First-principles data

Mg2Ir2Sn in Immm, orthorhombic by r2SCAN meta-GGA -> energy of formation -0.37 eV/atom
Tl3Ca2OsO6 in C2/m, monoclinic by r2SCAN meta-GGA -> energy of formation -1.67 eV/atom